ordered Ga₀.₈₇₅Al₀.₁₂₅As (#216), Ru interstitial, an ordered alloy, in the growth that favours it most, with chemical potentials relative to the elements of -0.6 eV for Ru; r2SCAN with HSE06 band edges (remark: a lower state may be missing; not checked against measurements); formation energy with Fermi level at valence band top (charge +2) 2.43 eV; formation energy with Fermi level at valence band top (charge +1) 2.71 eV; formation energy with Fermi level at valence band top (charge 0) 3.32 eV; formation energy with Fermi level at valence band top (charge -1) 5.22 eV; formation energy with Fermi level at valence band top (charge -2) 6.72 eV; formation energy with Fermi level in mid gap 3.32 eV
ordered In₀.₂₅Al₀.₇₅P (#215), Rh replacing Al, an ordered alloy, in the growth that favours it most, with chemical potentials relative to the elements of -1.3 eV for Rh and -1.03 eV for Al; r2SCAN with HSE06 band edges (remark: an unsure finite-size correction; not checked against measurements); formation energy with Fermi level at valence band top (charge -3) 9.24 eV
inverse spinel zinc orthostannate (#91), Cu interstitial, in the growth that favours it most, with chemical potentials relative to the elements of 0 eV for Cu; r2SCAN with HSE06 band edges (remark: a lower state may be missing; an unsure finite-size correction; not checked against measurements); formation energy with Fermi level at valence band top (charge +3) -2.46 eV
galena (lead sulfide), Cu replacing Pb, in the growth that favours it most, with chemical potentials relative to the elements of -0.21 eV for Cu and -0.97 eV for Pb; r2SCAN+rVV10 with HSE06 band edges (remark: not checked against measurements); formation energy with Fermi level at valence band top (charge -1) 0.88 eV; formation energy with Fermi level in mid gap 0.48 eV